Q: What does r2SCAN+rVV10 give for a surface Si atom (bonded to 4 Ni and Si, and to C of the adsorbate; level with the adsorbate-free surface's top heavy atom) beside intact adsorbed HCOOH on pristine (010) facet of Pnma NiSi (smallest lattice constant b) (coverage 0.89 per nm²) (remark: the thin slab distorts; the surface is metastable, as it has a lower form)?
A: The shortest bond length Si-Ni is 2.32 Å, the longest bond length Si-Ni is 2.35 Å, the bond length Si-Si is 2.55 Å and the bond length Si-C (to the adsorbate) is 1.98 Å.